First-principles data

* single Mo adatom on fcc Co(100): r2SCAN+rVV10 (remark: this method missed its lab check on metal adatoms) adatom adsorption energy, E_ads = E(slab+atom) − E(slab) − E(atom) -2.984 eV